crystal; case; theory; remark; result
a-LaAlO3; reaction Al-O + HCl → Al-Cl + H-O of one molecule with one Al-O bond, at a 1.79 Å scissile bond chosen as representative, where the attacked aluminum has 4 O ligands and the leaving oxygen binds 2 Al and 1 La at 93° and 126° to the bond; r²SCAN+rVV10; "this method missed its lab check on reaction energies; a learned potential made the glass; other bonds change too; the search is unsure in glasses with a metal; the molecule falls apart with no barrier; the attacked bond doesn't fully break"; ΔE_rxn (vs. free molecule + empty glass, negative = favourable) 0.81 eV
reaction CoCl2* → CoCl* + Cl* on Si-terminated CoSi2(111) precovered with 5.4 CH3 per nm²; simulation cell of 1.12 nm² in the surface plane; RPBE//rev-vdW-DF2; "this method puts whole depositions too far uphill; the surface itself rearranges; the layer rearranges into a lower form than its reference"; reaction energy with each species adsorbed separately -0.43 eV
NO* dissociation to N* and O* on the Al-terminated Ni2Al3(10-11) surface; -; r²SCAN+rVV10//rev-vdW-DF2; not checked against measurements; reaction energy with each species adsorbed separately -3.74 eV
Si(111), with one H on each top Si atom; etch step (*Si)GeH(OH)2 + H(g) → *Si• + GeH2(OH)2(g) (H• breaking the last Ge-Si back bond, from the Ge side), 1.15 nm² cell; r²SCAN+rVV10; not checked against measurements; "reaction energy from separated reactants to separated products -0.73 eV; energy change on forming the adsorbed products from the separated reactants -0.97 eV; desorption energy E_des of the volatile product 0.23 eV"
dissociation of adsorbed CF4 into adsorbed CF3 and F on Ir(100); -; r²SCAN+rVV10//rev-vdW-DF2; not checked against measurements; reaction energy with each species adsorbed separately -0.61 eV
Cl atom transfer from adsorbed AlCl3 to the Al-terminated NiAl(100) surface, leaving AlCl2*; -; r²SCAN+rVV10//rev-vdW-DF2; this method puts whole depositions too far uphill; reaction energy with each species adsorbed separately 0.01 eV
a-Ga2O3; reaction Ga-O + HBr → Ga-Br + H-O of one molecule with one Ga-O bond, for one representative 1.84 Å Ga–O bond, attacked Ga coordinated by 4 O, leaving O by 3 Ga, at 114° and 114° to the breaking bond; r²SCAN on r²SCAN+rVV10 geometries; "the same calculation in r2SCAN+rVV10 missed its lab check on reaction energies; a learned potential made the glass; other bonds change too; the search is unsure in glasses with a metal; the molecule falls apart with no barrier; the attacked bond doesn't fully break; includes a lasting rearrangement of the glass"; ΔE_rxn (vs. free molecule + empty glass, negative = favourable) 1.73 eV
reaction Si2H6* → 2 SiH3* on Si-terminated NbSi2(10-12) precovered with 7.8 CH3 per nm²; simulation cell of 1.53 nm² in the surface plane; RPBE//rev-vdW-DF2; "not checked against measurements; the surface itself rearranges; an adsorbed state may be short-lived; it may split as it lands; the layer rearranges into a higher form than its reference, and a lower one may exist; may include a further rebuilding of the surface"; reaction energy with each species adsorbed separately 0.44 eV